Calculated properties

Calculations on gold substituting for boron (AuB) in cubic boron nitride with DD-RSH-CAM yield a shortest Au–N separation, defect charge -1 of 1.94 Å, a distance of the Au atom from the lattice site, charge -1 of 0.03 Å, a shortest Au–N separation, defect charge -2 of 1.96 Å and a distance of the Au atom from the lattice site, charge -2 of 0.01 Å.